| Formula | Case | Functional | Remark | Result |
|---|---|---|---|---|
| B2 ZrOs | r2SCAN structure | r²SCAN with spin–orbit coupling + Boltzmann transport with a constant mean free path | the same calculation in r2SCAN missed its lab check | apparent carrier density from the size of the mean Hall coefficient at 295 K 1.96 ×10²² cm⁻³; Hall mobility at 295 K per nm of mean free path 1.50 cm²/(V s) |
| intermediate 2 of the Si(NH2)2F-NHSiH3 + HF reaction (Si–N cleavage, aqueous, silicon nitride cluster model) | 4 further explicit waters, etchant at 1 mol/L, associative path; at this point: adduct | B3LYP-D4/C-PCM | - | Si-N distance (bond to the leaving group) 1.779 Å; Si-O distance (new bond) 2.006 Å; angle between the new bond and the bond to the leaving group 171 degrees |
| F occupying the oxygen site in a-InGaZnO4 cooled from the melt at 3 K/ps | at an O site originally bonded to Ga at 1.85 Å, Zn at 1.97 Å, Zn at 2.14 Å, In at 2.21 Å, Fermi level at the conduction band minimum, against ½F2 and ½O2 | DFT (r2SCAN) | a learned potential made the glass; not checked against measurements; one site in one model | formation energy (charge +1) -0.68 eV |
| substrate-free HfO2 film 6 cation layers thick, cut parallel to the (101) plane of the tetragonal P42/nmc crystal | indexed on a 3.6 × 3.6 × 5.2 Å cell, bare, doped with 1 Al for Hf and 1 interstitial H per 45 Å² cell, dopants in the second cation layer | r²SCAN+rVV10 | not checked against measurements; the doped film is only metastable; the k-mesh can miss a band edge | ionisation energy (face near the dopants) 6.94 eV; ionisation energy (far face) 7.16 eV; electron affinity (face near the dopants) 2.38 eV; electron affinity (far face) 2.60 eV; theoretical band gap (counting any surface states) 4.56 eV |
| amorphous oxide with a metal composition of In:Ga:Zn = 1:1:4 | O atom (bonded to 1 In and 3 Zn at 1.95 to 2.13 Å), defect-free, quenched sample 1 | r²SCAN with semicore states | such values missed their lab check; a learned potential made the glass | quadrupole coupling C_Q of ¹⁷O -3.15 MHz |
| reaction CH3CH* + O* → CH2CH* + OH* on the Mo(111) surface | - | RPBE//rev-vdW-DF2 | - | activation barrier from the separately adsorbed reactants 0.96 eV |
| methylated amorphous SiO2 (a model of SiOCH), with 2.8 Si-CH3 and 1.4 OH per nm², carrying the product of O-H* + MoF6 → O-MoF5* + HF | H2 adsorbed, 1.45 nm² cell | HSE06-D3(BJ)//r²SCAN+rVV10 | not checked against measurements; one patch of a glass that a learned potential made; the slab may have a lower form | molecular adsorption energy (negative if bound) -0.12 eV |
| HCO adsorbed on Si-terminated MnP-type RhSi(011) (axes b < a < c) | - | optB88-vdW//rev-vdW-DF2 | the same calculation in rev-vdW-DF2 missed its lab check | formation energy (against CH4(g), H2O(g) and H2(g)) 1.36 eV |
| GaN:Si (P63mc, [Si] = 1.2×10²¹ cm⁻³, 2.78% of N sites) | periodic array of neutral dopants, at the undoped r2SCAN lattice, no spin-orbit coupling | HSE06 on r²SCAN geometries | not checked against measurements; the valence band edge is ill-defined | theoretical mean energy of the third-lowest minority-spin impurity band in the gap (above the valence band edge) 1.74 eV; theoretical bottom of the third-lowest minority-spin impurity band in the gap (above the valence band edge) 1.69 eV; theoretical top of the third-lowest minority-spin impurity band in the gap (above the valence band edge) 1.90 eV; filling of the third-lowest minority-spin impurity band in the gap 25 %; share on Si of the third-lowest minority-spin impurity band in the gap 24 %; share on Si's neighbors of the third-lowest minority-spin impurity band in the gap 29 % |
| gaseous AlBr2I | 10 Pa in 100 Pa of N2 | unimolecular rate theory on r²SCAN-D4//PBE0-D3(BJ) | the same calculation in ωB97M-V missed its lab check on main-group rates | log10 of an upper bound on the total one-step unimolecular decomposition rate in s⁻¹ (100 °C) -30.2; log10 of an upper bound on the total one-step unimolecular decomposition rate in s⁻¹ (200 °C) -21.2; log10 of an upper bound on the total one-step unimolecular decomposition rate in s⁻¹ (300 °C) -15.5; log10 of an upper bound on the total one-step unimolecular decomposition rate in s⁻¹ (400 °C) -11.5 |
| bare rutile TiO2(110) | C atom (in C6H18HfN3; bonded to 3 H and N; one of 6 alike) of the adsorbed product of the step Hf(NMe2)4 → Hf(NMe2)3* + NMe2*, coverage 0.87 per nm² | PBEsol ΔSCF on r²SCAN+rVV10 geometries | its lab check passed, but had no case like this; the product may have lower forms | core-level C 1s binding energy (from the vacuum level of the adsorbate-free surface, calibrated to one measured line) 290.80 eV |
| isolated neutral K–I diatomic system | lowest electronic state found, spin-unrestricted | scalar-relativistic r²SCAN | - | net number of unpaired spins (1.3 Å apart) 2; net number of unpaired spins (1.4 Å apart) 0.00; net number of unpaired spins (1.5 Å apart) 0.00; net number of unpaired spins (1.6 Å apart) 0.00; net number of unpaired spins (1.8 Å apart) 0.00; net number of unpaired spins (2 Å apart) 0.00 |